Computed values

Task: estimate the r²SCAN with semicore states result for an O atom (bonded to 1 In and 2 Ga at 1.82 to 2.10 Å) (the higher in coupling of 2 such) in amorphous InGaZnO4 of low density (4.75 g/cm³) (defect-free, quenched sample 4) (remark: such values missed their lab check; a learned potential made the glass).
Answer: nuclear quadrupole coupling constant C_Q of ¹⁷O 5.47 MHz

Q: What does DFT (r2SCAN) give for an O atom (neighbours Zn at 1.88 Å (which has 3 O), Zn at 2.05 Å (5 O), In at 2.07 Å (4 O); H at 2.26 Å; 2.26 Å from the defect) at an O vacancy holding one H (charge -1; as H on metal; the missing O was bonded to 1 Ga and 2 Zn; nearest metals In at 1.6 Å, In at 1.8 Å, Zn at 1.9 Å, Zn at 3.5 Å and In at 3.6 Å) in amorphous In-Ga-Zn oxide (In:Ga:Zn = 5:1:3) (remark: such values missed their lab check; a learned potential made the glass; it may ionize in a larger cell; metals trap two of the electrons, and in HSE06 such forms are almost never as stable as charge +1)?
A: The nuclear quadrupole coupling constant C_Q of ¹⁷O is 4.88 MHz and the η<sub>Q</sub> is 0.54.